Calculated properties

The (11-20) surface of WMoN2 (P3m1) (7.3 Å film) was studied in DFT (PBEsol), where its vacuum work function equals 4.25 eV. InGa3AsPSb2(010) surface (Cm) (8.4 Å film) was studied in DFT (r2SCAN) (remark: doubtful: it includes the strain energy of another functional's geometry), where its surface energy σ equals 0.54 J/m². A neutral Cu vacancy (V_Cu) in Ti2W2Cu intermetallic (Cm) (25-atom cell, from the pure elements) was studied in optB88-vdW (remark: doubtful: it includes the strain energy of another functional's geometry), where its E_f equals 1.46 eV. A neutral La vacancy (V_La) in lanthanum scandium aluminum oxide (LaScAl2O6) (Imm2) (40-atom cell, from the pure elements) was studied in DFT (PBE), where its E_f equals 12.22 eV. A neutral Co-on-Ge antisite (next to 3 Co and 6 Ti) in Ti3Co3Ge2Si (P3) (27-atom cell) was studied in DFT (PBEsol) (remark: doubtful: the average over energy may be far from the value at the Fermi level itself, and can even change the other way), where its DOS near EF (about ±0.4 eV) equals 0.798 states/eV per atom. Zr substituting for Th in ThRhGa (P-62m) (16.7% Zr) was studied in DFT (PBEsol), where its DOS near EF (about ±0.4 eV) equals 0.660 states/eV per atom. Within MACE-MPA-0 (machine-learned potential), Ba2Sc4HfZrO12 (Pm) is found to have a compression modulus of 148 GPa. The (0001) surface of 4H-Ag (P63/mmc) (11.8 Å film) was studied in PW91, where its DOS near EF (about ±0.2 eV) equals 0.277 states/eV per atom. The (100) surface plane of hafnium zirconium silicide (HfZrSi2) (P2_1/m) (5.3 Å film) was studied in DFT (PBE), where its DOS near EF (about ±0.2 eV) equals 0.610 states/eV per atom. Experiment gives bulk Pd3Fe (Pm-3m) a band gap of 0 eV (a metal, no gap). Within DFT (PBE), the (100) surface plane of Pd3Fe intermetallic (Pmmn) (8.9 Å film) is found to have a calculated band gap of 0.00 eV. A neutral Ni antisite on the Al site (Ni_Al) (site 3 of 4) in NiCu2Al4 intermetallic (R3m) (28-atom cell) was studied in DFT (r2SCAN), where its DOS near EF (about ±0.4 eV) equals 0.438 states/eV per atom. Si3Ge (Cc) was studied in DFT (PBE), where its DOS near EF (about ±0.4 eV) equals 0.132 states/eV per atom and its ΔE_mix vs. Ia-3 Si and Ia-3 Ge equals 16.89 meV/atom. Within DFT-LDA, the (11-20) surface plane of MnBi intermetallic (P6_3/mmc) (4.1 Å film) is found to have a vacuum work function of 4.42 eV. Ga-site Ge (Ge_Ga) (next to 2 P and 2 Sb) in Ga2AlP2Sb (Imm2) (under -2.25% of biaxial strain in the (001) plane ({001} on the underlying tetragonal axes), 1 in 10) was studied in DFT (PBEsol), where its substitution energy equals 1.28 eV. Within WC, a (001) film of PtCu4 (about 13 Å thick ({110} on the underlying cubic axes), with Au for the outermost Cu) is found to have a vacuum work function of 4.89 eV. Experimentally, bulk CuGaO2 (delafossite) has an optical gap of 3.6 eV (direct absorption edge). Within HSEsol, 2H-CuGaO2(11-20) surface (4.5 Å film) is found to have a calculated band gap of 2.00 eV.